Simulation summary

HSE06 on r2SCAN geometries predicts that an O atom (bonded to 1 In and 3 Zn; to 2 In and 2 Zn without the defect; 2.71 Å from the defect) at interstitial H (charge +1; as a hydroxyl; nearest metals Zn at 2.3 Å, Ga at 2.4 Å, Zn at 2.8 Å, Zn at 2.9 Å and Zn at 3.1 Å) in InGaZnO<sub>4</sub> in a low-density amorphous state at 5.53 g/cm³ (remark: such values missed their lab check; a learned potential made the glass; the sign means little, as η is near 1) has a C_Q(¹⁷O) of 3.12 MHz.